Computed values

r2SCAN+rVV10 gives BiScO3 [R3c, rhombohedral] a bulk modulus K of 101 GPa.
DFT-r2SCAN gives Sc2Co3Al [R-3m, rhombohedral] a spin polarization P of the electric current (P < 0 for minority spin) of 0.00 %, a lowest Drude plasma frequency in any crystal direction of 2.31 eV, a highest Drude plasma frequency along any direction of 3.31 eV, a ρ0λ of 19.2 10⁻¹⁶ Ω m², a ρ0λ along the optimal transport axis of 13.4 10⁻¹⁶ Ω m² and a worst-axis ρλ product of 24.5 10⁻¹⁶ Ω m².
r2SCAN+rVV10 gives SrHg2Se2S [Cmc21, orthorhombic] a heat of formation of -0.91 eV/atom.
an independent-particle absorption spectrum (r2SCAN, shifted to HSE06's gap) predicts that Ga2Al4O9 [P-3c1, trigonal] has a theoretical absorption onset relative to the band gap of 0.09 eV, a 589 nm birefringence of 0.018 and a refractive index at 589 nm of 1.79.
DFT-r2SCAN gives rutile-type RuO2 a lowest plasma energy ħω_p over all polarisations of 3.39 eV, a ratio of the second-largest to the largest principal plasma energy of 1, a solar absorptance αs (flat surface) of 44 %, a luminous transmittance in daylight (10 nm film) of 85 %, a plasmonic FOM (−Re ε/Im ε) at 633 nm of 2.10 and a 633 nm reflectivity of 73 %.
r2SCAN, for the best-conducting or the mean polarisation predicts that La3Pd4Zn7 [Immm] has a first plasmon energy Ep (best-conducting or mean polarisation) of 12.07 eV.
DFT-r2SCAN gives TiGe2O6 [C2/c, monoclinic] a lattice contribution to the thermal conductivity along a at room temperature (Boltzmann transport, r2SCAN functional) of 2.65 W/(m·K), a lattice thermal cond. κ_latt ∥ b (T = 300 K, r2SCAN, Boltzmann eq.) of 2.68 W/(m·K), a κL along c at room temperature (r2SCAN-BTE) of 4.85 W/(m·K), a MFP below which phonons contribute 50% of κ_lat at room temperature (r²SCAN, BTE) of 6.8 nm, an average lattice thermal conductivity κL at room temperature without isotope scattering (Boltzmann transport equation, r2SCAN) of 3.37 W/(m·K) and a four-phonon contribution to the total scattering rate of heat-carrying phonons at room temperature (BTE, r2SCAN) of 28.6 %.
DFT-r2SCAN gives Hf4O(001) [Cmce, orthorhombic] a γ_surf of 2.00 J m⁻².
DFT-r2SCAN gives Y3CoO6 [Cmc21, orthorhombic] a mean atomic volume of 13.2 Å^3/atom.
DFT-r2SCAN gives Mg3CdSe4(230) [Pmn21, orthorhombic] a γ_surf of 0.46 J m⁻².
DFT-r2SCAN gives CdSnSbP(021) [Cc, monoclinic] a γ_surf of 0.45 J m⁻².
r2SCAN with independent particles and HSE06's gap, at 589 nm gives Sr3Y2Ge3O12 [Ia-3d] a birefringence at 589 nm (if below the direct band gap) of 0.000 and a refractive index at 589 nm (for photon energies below the direct gap) of 1.81.
r2SCAN0 predicts that K2NiF4-type Ba2ZrO4 (remark: without LO-TO splitting) has an ω_max(Γ) of 553 cm-1.
DFT-r2SCAN predicts that monoclinic Sr2SiO4 has a largest principal value of the r2SCAN BTE lattice thermal conductivity tensor at room temperature of 2.28 W/(m·K).
Boltzmann equation in r2SCAN+rVV10 predicts that Cu2InAlTe4 [I-4] has a coherence fraction κC/(κP + κC) at room temperature from r2SCAN BTE calculations of 0.89 %, a ratio of maximum to minimum directional lattice thermal conductivity at room temperature from the Boltzmann transport equation with the r2SCAN functional of 1.07, a lowest principal lattice thermal conductivity at room temperature from the phonon Boltzmann equation with r2SCAN force constants of 7.88 W/(m·K), a mean relative phonon linewidth at room temperature (BTE, r2SCAN) of 1.18 % and a r2SCAN BTE lattice thermal conductivity at room temperature, averaged over x, y and z of 8.27 W/(m·K).
r2SCAN+U gives beta-Na2CuP2O7 a bulk modulus K of 49 GPa.
r2SCAN+rVV10 gives chalcopyrite BeSnAs2 [I-42d] a lattice contribution to the thermal conductivity along a at room temperature (Boltzmann transport, r2SCAN functional) of 26.34 W/(m·K), a lattice thermal cond. κ_latt ∥ b (T = 300 K, r2SCAN, Boltzmann eq.) of 26.34 W/(m·K), a κL along c at room temperature (r2SCAN-BTE) of 23.02 W/(m·K), a MFP below which phonons contribute 50% of κ_lat at room temperature (r²SCAN, BTE) of 241.8 nm, an average lattice thermal conductivity κL at room temperature without isotope scattering (Boltzmann transport equation, r2SCAN) of 26.94 W/(m·K) and a four-phonon contribution to the total scattering rate of heat-carrying phonons at room temperature (BTE, r2SCAN) of 8.0 %.
r2SCAN+rVV10 predicts that Li3H2 [R-3m, rhombohedral] has an optical transmission window width above the lowest-energy plasmon of 0.63 eV, a width of the hyperbolic energy window of 1.00 eV, a C* (CIE L*C*h) of 41, a lightness L* of 47, a CIE a* of 40 and a color coordinate b* of 12.
DD-r2SCANH with spin-orbit coupling gives TlNbB2O6 [Pna21, orthorhombic] a difference between the lowest direct and fundamental band gaps (E_dir − Eg) in DD-r2SCANH of 0.06 eV.
r2SCAN+rVV10, with independent particles gives NaRhBi [Pnma, orthorhombic] an imaginary part of the film's refractive index at 193 nm of 1.31 and a film refractive index at 193 nm of 1.51.
DFT-r2SCAN predicts that Ca2MnN3 [Cmce, orthorhombic] has a theoretical Eg^dir of 0.55 eV.
DFT-r2SCAN gives Hf2ZrN2 [R-3m, rhombohedral] a magnetic moment of 0.00 μB/atom.
perturbation theory (r2SCAN) predicts that SrBi2Se4 [R-3m] has a high-frequency dielectric constant ε∞ used in the AMSET calculation of 10.3.
DFT-r2SCAN gives Bi2Ga4O9(010) [P21212, orthorhombic] an ionisation energy of 5.95 eV.
DFT-r2SCAN gives Cr3Rh7 [Amm2, orthorhombic] (remark: the magnetic order is undecided) a largest atomic magnetic moment of 2.59 μ_B, a net magnetization of 0.11 T, a magnitude of the spin polarization at the Fermi level of 2 % and an E(lowest non-FM order) − E(FM) of -80 meV per magnetic atom.
Meep, on r2SCAN with the gap of HSE06 gives Sc4C3 [I-43d, cubic] a wire-grid polarizer extinction ratio at 193 nm of 28.2 dB and an optical transmission through the wire-grid polarizer (WGP) at 193 nm of 27 %.
r2SCAN+rVV10 gives CoAsS [P213, cubic] a shear modulus μ of 123 GPa and a modulus of elasticity of 290 GPa.
DFT-r2SCAN predicts that beta-Ge3N4 [P63/m] has a lattice contribution to the thermal conductivity along a at room temperature (Boltzmann transport, r2SCAN functional) of 38.95 W/(m·K), a lattice thermal cond. κ_latt ∥ b (T = 300 K, r2SCAN, Boltzmann eq.) of 38.95 W/(m·K), a κL along c at room temperature (r2SCAN-BTE) of 104.79 W/(m·K), a MFP below which phonons contribute 50% of κ_lat at room temperature (r²SCAN, BTE) of 88.4 nm, an average lattice thermal conductivity κL at room temperature without isotope scattering (Boltzmann transport equation, r2SCAN) of 70.61 W/(m·K) and a four-phonon contribution to the total scattering rate of heat-carrying phonons at room temperature (BTE, r2SCAN) of 5.9 %.
DFT-HSE06 predicts that Na4Sr2MgSi2N6 [C2/m, monoclinic] has a theoretical bandgap of 2.74 eV.
DFT-r2SCAN predicts that HfZrNiP [P21/m, monoclinic] has a heat of formation of -1.08 eV/atom.
DFT-HSE06 predicts that Ca5ZnO6 [C2/m, monoclinic] has a theoretical bandgap of 5.15 eV.
DFT-r2SCAN gives Pd4Au3Ga [I4/mmm, tetragonal] a magnetic moment of 0.00 μB/atom.